As measured, Mo3C2 (complex hexagonal, P63/mmc) has a superconducting temperature of 8 K (transition midpoint). anisotropic Eliashberg theory in PBEsol gives Mo3C2 (space group C2/m) an anisotropic Eliashberg Tc of 15.8 K. anisotropic Eliashberg theory in PBEsol gives aluminum diboride (space group P6/mmm) an anisotropic Eliashberg Tc of 2.4 K.